Simulation summary

Calculations on Lu2BiO2 (lutetium bismuth oxide) (space group I4/mmm, No. 139) with DFT (r2SCAN) yield a density of 10.33 g/cm³, an energy above competing phases of -50 meV/atom, a cohesive energy of 6.19 eV/atom and a states at Fermi level of 0.11 per eV per atom.